Simulation summary

Compound	Symmetry	Functional	Remark	Enthalpy of mixing ΔH_mix with respect to pure P63/mmc lithium and P63/mmc yttrium [meV per atom]
LiY	Cmmm	HSE06	doubtful: the cell and its end members may not have kept one structure	121.2